First-principles data

## titanium molybdenum nitride (TiMoN2) in P-3m1, trigonal
GGA-PBE results
E_form: -0.99 eV atom⁻¹